1. a-InGaZnO4 cooled at a rate of 3 × 10¹² K/s, O atom (bonded to 2 In, 1 Ga and 1 Zn; to 1 In, 1 Ga and 1 Zn without the defect; 3.50 Å from the defect) at interstitial H (charge -1; as a hydroxyl; nearest metals Zn at 2.5 Å, Zn at 2.6 Å, Ga at 2.7 Å, Zn at 2.8 Å and Ga at 3.2 Å): r2SCAN (remark: such values missed their lab check; a learned potential made the glass; metals trap two of the electrons, and in HSE06 such forms are almost never as stable as charge +1; includes a lasting rearrangement of the glass) quadrupole coupling C_Q of ¹⁷O 1.32 MHz, field-gradient asymmetry η 0.47